Computed values

compound	system	theory	remark	quadrupole coupling C_Q of ¹⁷O [MHz]	field-gradient asymmetry η
low-density a-InGaZnO4 (ρ = 4.75 g/cm³)	O atom (bonded to 1 In, 1 Ga and 2 Zn at 1.97 to 2.23 Å), melt-quench model no. 5, without defects	DFT (r2SCAN)	such values missed their lab check; a learned potential made the glass	-2.11	0.46